Calculated properties

| Compound | Space group | System | Functional | Result |
|---|---|---|---|---|
| Ac4Pd2ThTe8 | I-4 | - | r²SCAN+rVV10 | density 7.92 g/cm³; energy above competing phases 58 meV/atom; cohesive energy 4.94 eV/atom |
| TlSrVO4 | P212121 | - | HSE06 | theoretical least direct gap 4.47 eV; theoretical band gap with spin-orbit coupling 4.20 eV |
| Pr3SbSe3 | R3c | - | r²SCAN | bulk modulus 63 GPa |
| MgAl2Si10O24 | P1 | - | PBEsol | bulk modulus 17 GPa |
| KLiGdF5 | P21/c | - | r²SCAN | formation energy -3.8 eV per atom |
| Ru3Ga | C2 | - | r²SCAN | formation energy -0.1 eV per atom |
| Mg2Al2GeTe3 | P2_1 | face: (1 0 0) | a search for surface states (r²SCAN) | theoretical part of the gap that surface states fill 0.04 eV; theoretical reach of filled surface states into the gap 0.00 eV; theoretical reach of empty surface states into the gap 0.04 eV |
| Fe2(SeO3)2(SeO4) | P-1 | - | r²SCAN+U | largest atomic moment 3.97 μB; magnetisation 0.00 T; lead of parallel spins over the best other order -24 meV per magnetic atom |
| Zn3Be9PoSe11 | P3m1 | - | r²SCANh | formation energy -0.8 eV per atom |
| orthorhombic perovskite LaInO3 | - | - | r²SCAN | formation energy -2.8 eV per atom |
| MgNiIr4Zn2 | Pmm2 | - | r²SCAN | volume 14 Å³ per atom |
| Pd3Au3Zn2Al4 | P1 | - | r²SCAN | magnetic moment 0.0 μB per atom |
| MgMn2O3 | P-3m1 | - | r²SCAN+U | bulk modulus 162 GPa |
| Ba3Sr6Mg6Cu6As4P8 | C2/m | - | r²SCAN | electronic permittivity by r2SCAN 9.23 |
| Sc2SeSCl2 | P2/c | - | r²SCAN+D4 | formation energy -2.3 eV per atom |
| LaTa3W3MoS14 | P6_3/m | - | HSE06 | theoretical least direct gap 1.70 eV; theoretical band gap with spin-orbit coupling 1.50 eV |
| Al12Mo12O35N | Cm | - | r²SCAN+U | formation energy -2.5 eV per atom |
| ScHf2TaCo4Sb4 | P-42m | - | r²SCAN | shear modulus 90 GPa; Young's modulus 224 GPa |
| Sc2GeS4 | Pnma | - | r²SCAN | formation energy -1.6 eV per atom |
| TlMn7O12 | Im-3 | - | r²SCAN | magnetic moment 1.3 μB per atom |
| In2TeS4 | I4/m | H_{i} center | the study of a defect (r²SCAN+rVV10, against HSE06's band edges) | defect's formation energy in mid-gap, under the growth that favours it 1.14 eV |
| (2-1-13) HfTi2Sn3B2O9N2 surface | P312 | - | r²SCAN | surface energy 0.9 J/m² |
| Mg4Sn2Te3I6 | P-3m1 | - | r²SCAN+rVV10 | magnetic moment 0.0 μB per atom |
| Sn13Ge4 | Fd-3m | - | r²SCAN | formation energy 0.1 eV per atom |